| Crystal | System | Functional | Remark | Shortest Co–As separation, defect charge +2 [Å] | Shortest Co–Al separation, defect charge +1 [Å] | Shortest Co–Al separation, defect charge 0 [Å] |
|---|---|---|---|---|---|---|
| B3 AlAs | cobalt at an interstitial site | DD-RSH-CAM | this charge state isn't settled | 2.49 | 2.55 | 2.53 |